When Dy(SeO3)Cl [Pnma] is calculated with r²SCAN, the occupation n_2p per O atom is 4.9 and the occupied O 2p band centre relative to the VBM is -2.39 eV. We ran r²SCAN on LaAg6Sn6 [#71] and found that its occupation n_5d per La atom is 2.4, its occupied La 5d band center relative to the Fermi level is -2.62 eV, its occupation n_4f per La atom is 0.2, its occupied La 4f band center relative to the Fermi level is -1.34 eV, its occupation n_4d per Ag atom is 9.8 and its occupied Ag 4d band center relative to the Fermi level is -5.36 eV.